Simulation summary

Li2USnCl8 (P-1) by r²SCAN+U → net magnetization 0.2 μB per atom
LaAg5Te4 (Immm) by r²SCAN+rVV10 → average volume of silver atoms by Bader partitioning 22.9 Å³, average volume of lanthanum atoms by Bader partitioning 23.4 Å³, average volume of tellurium atoms by Bader partitioning 34.7 Å³
C12H18N4Se2 (C2/c) by r²SCAN+rVV10 → electron effective mass 2.20 mₑ
Sc6AuAs2Se3 (C2/m) by r2SCAN meta-GGA → shortest Sc–As distance 2.69 angstrom, shortest Sc–Se distance 2.72 angstrom, shortest Sc–Au distance 2.74 angstrom
Mg5Pd (P4/mmm) by r2SCAN meta-GGA → ε_2 at 3 eV excluding the intraband (Drude) term 3.6, ε_2 at 5 eV excluding the intraband (Drude) term 1.6
FePdSb4 (P2/m) by r2SCAN meta-GGA → magnitude of m_s(Fe) with SOC 1.49 μ_B
Ba6MgIn5 (Cmmm) by r2SCAN meta-GGA → enthalpy of formation -0.5 eV atom⁻¹
Ba2MgPt2 (Ibam) by r2SCAN meta-GGA → cell volume per atom 30 Å³/atom